{"compound": "Sc2Se2Te", "space_group": "Immm", "system": "(100) surface, 5.9 Å film", "method": "DFT (r2SCAN)", "EA [eV]": 4.52}
{"compound": "HfZrSnSe6", "system": "2D slab", "method": "hybrid DFT (HSE06)", "EA [eV]": 5.61}
{"compound": "Mg4CdTe5", "space_group": "R3m, No. 160", "system": "(11-20) surface plane, 4.6 Å film", "method": "hybrid DFT (HSE06)", "EA [eV]": 2.89}
{"compound": "HgP2", "space_group": "P43212, No. 96", "system": "(001) surface plane, 14.7 Å film", "method": "DFT (PBEsol)", "EA [eV]": 3.57}
{"compound": "InGa4AsSb4", "space_group": "Imm2, No. 44", "system": "(100) surface plane, 8.7 Å film", "method": "DFT-LDA", "EA [eV]": 4.04}
{"compound": "strontium tellurate", "space_group": "P2/c, No. 13", "system": "(001) surface plane, 10.6 Å film", "method": "BEEF-vdW", "EA [eV]": 4.64}
{"compound": "Mg5STe4", "space_group": "I-4m2", "system": "(100) surface, 9.0 Å film", "method": "DFT (r2SCAN)", "remark": "doubtful: the cells may differ in a second way, such as a distortion that only some of them made, so their differences needn't come from the stated change", "EA [eV]": 3.02}
{"compound": "Ge3SSeTe", "space_group": "Cm", "system": "(010) surface, 5.9 Å film", "method": "DFT (PBEsol)", "EA [eV]": 4.27}
{"compound": "Hf2TiS5Se", "system": "2D slab", "method": "v2-sregTM", "EA [eV]": 5.51}
{"compound": "Cu2InAlTe4", "space_group": "I-42m", "system": "(100) surface, 12.2 Å film", "method": "DFT (PBEsol)", "EA [eV]": 3.87}
{"compound": "gallium(III) phosphide", "space_group": "P42/mnm, No. 136", "system": "(001) surface plane, 7.7 Å film", "method": "HSE12s", "EA [eV]": 3.81, "measured": "GaP (F-43m): electron affinity 4 eV (300 K)"}
{"compound": "kermesite (antimony oxysulfide)", "space_group": "P-1, No. 2", "system": "2D slab, 2 layers", "method": "r2SCAN+D3(BJ)", "EA [eV]": 3.59}
{"compound": "CaPS3", "space_group": "R-3", "system": "sheet, 2 layers", "method": "r2SCAN+D4", "EA [eV]": 3.92}
{"compound": "ilmenite-type ZnSiO3", "space_group": "R-3", "system": "(11-20) surface, 4.8 Å film", "method": "r2SCAN+D3(BJ)-ATM", "EA [eV]": 3.73}
{"compound": "Cs2MgSnTe4", "space_group": "I-42m, No. 121", "system": "(100) surface plane, 13.6 Å film", "method": "TASK", "EA [eV]": 3.41}
{"compound": "SnSiGe2", "space_group": "P-3m1, No. 164", "system": "(10-10) surface plane, 14.3 Å film, hydrogen-capped", "method": "SOGGA", "EA [eV]": 4.03}